{"compound": "GaS", "system": "sheet, -0.8% uniaxial strain in its plane, at right angles to a shortest lattice vector", "method": "GGA-PBE", "calculated lowest direct bandgap [eV]": 2.582}
{"compound": "NiAs-type PtBi", "method": "MACE-MPA-0 (machine-learned potential)", "wavenumber of the lowest-lying optical phonon at the Brillouin zone centre (negative if imaginary) [cm-1]": 60.49}
{"compound": "RbV3P5O19", "space_group": "P1", "method": "r²SCAN", "maximum site-projected spin moment [μ_B]": 1.030}
{"compound": "TiHf2NbO8", "space_group": "P2", "system": "-0.75% uniaxial strain along [010]", "method": "vdW-DF-cx", "net spin moment [Bohr magnetons per atom]": 0.1}